First-principles data

At the r²SCAN level, diffusion of the Si vacancy along the (114)[1-10] symmetric tilt grain boundary in C11b WSi2 (remark: not checked against measurements) shows a migration barrier in the easiest direction minus the bulk's, plus the segregation energy of -1.91 eV.